Simulation summary

Cd₂MgSeTe₂ (P3m1); PBEsol; lowest optical phonon at the zone centre (negative if imaginary): 26.82 cm⁻¹; mean lattice thermal conductivity at 300 K: 4.054 W/(m K); lattice thermal conductivity across the c axis at 300 K: 4.304 W/(m K); mean lattice thermal conductivity at 300 K with a single isotope of each element: 4.118 W/(m K)